Calculated properties

RbReO4 [I41/a], +3% biaxial strain in the (100) plane, other dimensions held / r2SCAN / mean distance to the nearest neighbour 1.940 Å / shortest distance from Rb to its first shell of neighbours 2.980 Å / longest distance from Rb to its first shell of neighbours 3.074 Å